Calculated properties

Crystal & Symmetry & Case & Method & Result \\
\hline
YMnGeO$_5$ & P$\bar{1}$ & Sb$_{\mathrm{Ge}}$, 1 in every 4 substituted & DD-r2SCANH & theoretical largest E$_g$ near the Fermi energy 3.128 eV; theoretical gap between the highest occupied and lowest unoccupied levels 3.128 eV; total spin magnetic moment of the cell 1 Bohr magnetons; largest on-site spin moment 4.349 Bohr magnetons \\
InGa$_3$Al$_2$As$_6$(100) surface & C2 & 18.2 Å thick film & HISS+SOC & valence band maximum below the vacuum level 5.7 eV \\